Cu [Fm-3m], adsorbed atomic H on the (111) surface, unreconstructed, with the A step (close-packed, with a square microfacet), on the vicinal (557) surface with terraces 12.4 Å wide, one H per 7.6 Å of step, with H at the step, in an hcp hollow, bonded to 2 Cu of the step's edge and 1 Cu of the terrace
functional: PBEsol
remark: converged only to about 0.04 eV
work function change relative to the clean surface: 0.08 eV